Simulation summary

amorphous InGaZnO4 of low density (5.53 g/cm³), O atom (neighbours Ga at 1.89 Å (which has 4 O), In at 2.10 Å (5 O), In at 2.11 Å (6 O)), defect-free, quenched sample 2, 1 eV broadening, energy scale calibrated to ZnO's measured peak by LAK with a full core hole on r2SCAN geometries (remark: such values missed their lab check; a learned potential made the glass) → onset of the O K-edge absorption (where the cross-section reaches 0.25 Mb) 531.87 eV, centroid of the O K-edge absorption (over 528 to 548 eV) 538.30 eV, peak energy of the O K-edge absorption (1st of 4 peaks) 533.4 eV, peak energy of the O K-edge absorption (2nd of 4 peaks) 536.8 eV, peak energy of the O K-edge absorption (3rd of 4 peaks) 539.5 eV, peak energy of the O K-edge absorption (4th of 4 peaks) 547.0 eV